AM05 predicts that WMo9Ge4Si2 in P1 has an electronic density of states near the Fermi level (within about 0.4 eV) of 0.648 states/eV per atom.
DFT-HSE06 gives an As substitutional on Nb in hexagonal Nb₃S₄ in P6₃/m, #176 (1 in 12) an electronic density of states near the Fermi level (within about 0.4 eV) of 0.276 states/eV per atom.
MGGAC gives a neutral vacancy on the Fe sublattice (site 2 of 2) in rhombohedral LaFe₂Si in R3m, #160 (32-atom cell) an electronic density of states near the Fermi level (within about 0.4 eV) of 0.690 states/eV per atom, a spin polarization near EF of -32.98 % and a largest local spin magnetic moment μ_spin of 2.689 μB.
optB88-vdW gives a neutral Pd-on-Al antisite in rhombohedral BaPdZnAl in R3m, #160 (32-atom cell) an electronic density of states near the Fermi level (within about 0.4 eV) of 0.683 states/eV per atom.
HISS gives A15 V₃Sn an electronic density of states near the Fermi level (within about 0.4 eV) of 0.725 states/eV per atom.
DFT (LDA) gives rhombohedral Mg₂IrCu₃ in R-3m, #166 an electronic density of states near the Fermi level (within about 0.4 eV) of 0.414 states/eV per atom.
r2SCAN-L gives BaSr4InAl5 in P-6m2 an electronic density of states near the Fermi level (within about 0.4 eV) of 0.588 states/eV per atom.
DFT-PBEsol predicts that Hf substituting for Nb in NbRh in P4/mmm (1 in 16) has an electronic density of states near the Fermi level (within about 0.4 eV) of 0.842 states/eV per atom.
DFT-r2SCAN gives a Ni substitutional on Co in L21 TiCo₂Al (1 in 16) an electronic density of states near the Fermi level (within about 0.4 eV) of 0.327 states/eV per atom, a spin polarization near EF of 88.99 %, a total magnetic moment per cell of 9 μB and a largest local spin magnetic moment μ_spin of 0.900 μB.
DFT-r2SCAN gives a neutral Ir-on-Cu antisite in tetragonal Ti₂Ir₂NiCuGa₂ in P-4m2, #115 (32-atom cell) an electronic density of states near the Fermi level (within about 0.4 eV) of 0.570 states/eV per atom.
SCAN+rVV10 predicts that LaNb2Al4 in I4/mmm has an electronic density of states near the Fermi level (within about 0.4 eV) of 0.688 states/eV per atom.
DFT-r2SCAN gives a neutral vacancy on the Ti sublattice (site 2 of 4) in monoclinic Ti₄Nb₃ in P2₁/m, #11 (28-atom cell) an electronic density of states near the Fermi level (within about 0.4 eV) of 1.304 states/eV per atom.
DFT-r2SCAN gives Mg2MnNi3 in P63/mmc an electronic density of states near the Fermi level (within about 0.4 eV) of 0.562 states/eV per atom, a spin polarization near EF of 0.67 % and a largest local spin magnetic moment μ_spin of 3.530 μB.
DFT-PBEsol gives tetragonal Ir₈Co in I4/mmm, #139 an electronic density of states near the Fermi level (within about 0.4 eV) of 1.035 states/eV per atom.
DFT (LDA) predicts that orthorhombic ZrNiBi in Pmma, #51 has an electronic density of states near the Fermi level (within about 0.4 eV) of 0.684 states/eV per atom.
optPBE-vdW predicts that monoclinic Sr₂LaCu₉ in C2/m, #12 has an electronic density of states near the Fermi level (within about 0.4 eV) of 0.528 states/eV per atom.
DFT-HSE06 predicts that a Pb substitutional on Mo in tetragonal W₄Mo in I4/m, #87 (1 in 5) has an electronic density of states near the Fermi level (within about 0.4 eV) of 0.336 states/eV per atom.
DFT (LDA) predicts that a Cd substitutional on Pb in AuCu3-type UPb₃ in Pm-3m, #221 (1 in 24) (remark: not the ground state) has an electronic density of states near the Fermi level (within about 0.4 eV) of 2.049 states/eV per atom, a spin polarization near EF of 62.79 %, a total magnetic moment per cell of 19.25 μB and a largest local spin magnetic moment μ_spin of 2.199 μB.
rVV10 predicts that Pt3S2Se2Te2 in C2/m has an electronic density of states near the Fermi level (within about 0.4 eV) of 0.308 states/eV per atom.
DFT-PBEsol predicts that Ti3AuC in Pm-3m has an electronic density of states near the Fermi level (within about 0.4 eV) of 0.686 states/eV per atom.
DFT-PBEsol gives a Ru substitutional on Ir (next to 8 Ir and 4 Ni) in tetragonal Ir₃Ni₄ in I4/mmm, #139 (1 in 15) an electronic density of states near the Fermi level (within about 0.4 eV) of 1.531 states/eV per atom.
When KFeF3 (Pm-3m) is measured, the ordered moment is 4.4 μB (perovskite, for Fe, neutron diffraction). MS-PBEl predicts that cubic perovskite KFeF₃ has an electronic density of states near the Fermi level (within about 0.4 eV) of 0.655 states/eV per atom, a spin polarization near EF of -100 % and a largest local spin magnetic moment μ_spin of 3.718 μB.
DFT-r2SCAN predicts that a neutral Cu-on-Ge antisite in BaYCu2Ge2 in P-3m1 (24-atom cell) has an electronic density of states near the Fermi level (within about 0.4 eV) of 0.426 states/eV per atom.
DFT-r2SCAN gives a neutral vacancy on the Cu sublattice (site 2 of 5) in hexagonal NiCu₁₅ in P-6m2, #187 (48-atom cell) an electronic density of states near the Fermi level (within about 0.4 eV) of 0.357 states/eV per atom.
DFT-PBEsol predicts that a neutral vacancy on the In sublattice (site 1 of 4) in monoclinic BaMg₄In₈ in C2/m, #12 (26-atom cell) has an electronic density of states near the Fermi level (within about 0.4 eV) of 0.430 states/eV per atom.
DFT (LDA) predicts that a free-standing 2D crystal of Ta₂Se has an electronic density of states near the Fermi level (within about 0.4 eV) of 0.627 states/eV per atom.
DFT-r2SCAN gives an In substitutional on Pd in tetragonal Sr₂Pd₂Ag in P4/mbm, #127 (1 in 12) an electronic density of states near the Fermi level (within about 0.4 eV) of 0.419 states/eV per atom.
DFT-HSE06 gives tetragonal W₂Ni₅Pt in P-4m2, #115 (far pair) (remark: doubtful: the average over energy may be far from the value at the Fermi level itself, and can even change the other way) an electronic density of states near the Fermi level (within about 0.4 eV) of 0.296 states/eV per atom.
v2-sregTM predicts that a K substitutional on Sr in tetragonal Sr₂PdAg in P4/mmm, #123 (1 in 16) has an electronic density of states near the Fermi level (within about 0.4 eV) of 0.458 states/eV per atom.
r2SCAN+rVV10+SOC predicts that a Ga substitutional on Cu (next to 2 Ag, 6 Cu and 4 Pd) in tetragonal Pd₂AgCu₅ in I4/mmm, #139 (1 in 20) has an electronic density of states near the Fermi level (within about 0.4 eV) of 0.294 states/eV per atom.
r2SCAN+SOC gives neutral interstitial H in monoclinic IrSn₄ in C2/m, #12 (30-atom cell) an electronic density of states near the Fermi level (within about 0.4 eV) of 0.318 states/eV per atom.
WC gives an Ag substitutional on Pd (5-fold site) in triclinic Sr₃Pd₄Sn₇ in P-1, #2 (1 in 8) an electronic density of states near the Fermi level (within about 0.4 eV) of 0.452 states/eV per atom.